PBEsol with a finer k-mesh on r2SCAN+rVV10 geometries gives a zero-bias junction of w-Al₀.₆₇Sc₀.₃₃N(0001) with Ti-terminated TiN(111) on both sides (8 cation planes thick, ordered alloy with zigzag chains of the rarer cation, rock-salt TiN strained to fit the film, abrupt single-domain model, polarized from bottom to top, with one added N atom in the layer of cation plane 2 from the bottom, one per 55 Å², neutral cell) (remark: not checked against measurements; the electrode is strained by up to 5.6%) a formation energy of the inserted nitrogen atom relative to N₂ at 0 K, uncorrected of 1.45 eV. r2SCAN+rVV10 gives (0001)-oriented wurtzite Al₀.₆₇Sc₀.₃₃N between shorted (111)-oriented platinum electrodes (8 cation planes thick, ordered alloy with zigzag chains of the rarer cation, fcc Pt strained to fit the film, abrupt single-domain model, polarized from bottom to top, with one added N atom in the layer of cation plane 4 from the bottom, one per 55 Å², neutral cell) (remark: not checked against measurements) a formation energy of the inserted nitrogen atom relative to N₂ at 0 K, uncorrected of 3.13 eV, an electron donation from the defect to the bottom electrode (BE) atoms by Bader partitioning of -0.08, a number of electrons accepted from the defect by the atoms of the top electrode itself, from Bader charge analysis of -0.09 and a Bader charge of the added N of -1.34 e.